MACE-MPA-0 (machine-learned potential) predicts that FeCo2Ir2ZnGa2 in Imma has a volume of 13 Å³ per atom.
DFT (r2SCAN) gives NaScAs2O7 in C2 (-1% biaxial strain in the (001) plane) a volume of 13 Å³ per atom.
HSE06+D3 gives C₄H₁₀N₄S₂ in P-1, No. 2 (pressurized to 4 GPa) a volume of 8 Å³ per atom.
HISS gives Gd₄PtHg₂Ga in Pmmm, No. 47 a volume of 25 Å³ per atom.
HSEsol gives Ni₃Zn₃Ga₂ in Pmmm, No. 47 a volume of 12 Å³ per atom.
PET-OMAD-S (machine-learned potential) predicts that La₃YSc₂O₆ in C2/m, No. 12 has a volume of 20 Å³ per atom.
optB88-vdW gives Nb₅Pb in Cmmm, No. 65 a volume of 19 Å³ per atom.
mBEEF predicts that Mg₂Au₂Ga in Immm, No. 71 has a volume of 18 Å³ per atom.